formula	space group	case	theory	remark	a_iso(⁹¹Zr) [MHz]
monoclinic ZrO2	P21/c	Ca on Zr's site next to N on O's site, charge +2, spin 1/2, on the O site with 3 Zr at a mean 2.09 Å, about C1 symmetry, nucleus: Zr with 7 O at 2.03 to 2.27 Å and 1 N at 2.58 Å, 2.58 Å from the atom with the most spin	r²SCAN on HSE06 geometries	the isotropic part is numerically unsure by about 3 MHz; the isotropic part lacks core polarization; in a test radical the isotropic part was over 25% off the all-electron value	-10.9